First-principles data

rutile titania [P4₂/mnm], vacant Ti site, charge -3, spin 1/2, about C1 symmetry, nucleus: O with 2 Ti at 1.75 to 1.85 Å, 2.8 Å from the atom with the most spin by PBEsol on HSE06 geometries (remark: this charge is never the stable one) => isotropic hyperfine interaction with the oxygen-17 nucleus -2.86 MHz, ¹⁷O dipolar hyperfine coupling T (A∥ = a_iso + 2T) -4.28 MHz, ¹⁷O NQCC -0.75 MHz, site spin magnetisation (Voronoi-cell integration) 0.028 electrons
alpha-quartz SiO2 [P3221], Ge on Si's site next to Ge on Si's site, charge -1, spin 1/2, about C1 symmetry, nucleus: O with 1 Si at 1.59 Å and 1 Ge at 1.79 Å, 1.79 Å from the atom with the most spin by HSE06 (remark: this charge is never the stable one) => isotropic hyperfine interaction with the oxygen-17 nucleus -31.8 MHz, ¹⁷O dipolar hyperfine coupling T (A∥ = a_iso + 2T) -4.12 MHz, ¹⁷O NQCC -5.74 MHz, electric field gradient asymmetry parameter 0.30, site spin magnetisation (Voronoi-cell integration) 0.025 electrons, l = 0 projected spin population in the atom's PAW sphere 0.004 electrons
zinc(II) oxide (ZnO), vacant Zn site complexed with a N substitutional on O, charge +1, spin 1, about C1 symmetry, nucleus: O with 4 Zn at 1.93 to 2.00 Å, 3.18 Å from the atom with the most spin by HSE06 => isotropic hyperfine interaction with the oxygen-17 nucleus -3.88 MHz, ¹⁷O dipolar hyperfine coupling T (A∥ = a_iso + 2T) -1.45 MHz, ¹⁷O NQCC -0.61 MHz, electric field gradient asymmetry parameter 0.33, site spin magnetisation (Voronoi-cell integration) 0.015 electrons, l = 0 projected spin population in the atom's PAW sphere 0.001 electrons
antiferrodistortive strontium titanium oxide, vacant Ti site complexed with a vacant O site, charge -1, spin 1/2, on the O site with 4 Sr and 2 Ti at a mean 2.49 Å, about C1 symmetry, nucleus: O with 2 Ti at 1.89 to 2.05 Å and 2 Sr at 2.73 Å, 5.04 Å from the atom with the most spin by r2SCAN on HSE06 geometries (remark: this charge is never the stable one; some of the distortion may be the host's own; in a test radical the isotropic part was over 25% off the all-electron value) => isotropic hyperfine interaction with the oxygen-17 nucleus -5.33 MHz, ¹⁷O dipolar hyperfine coupling T (A∥ = a_iso + 2T) -4.36 MHz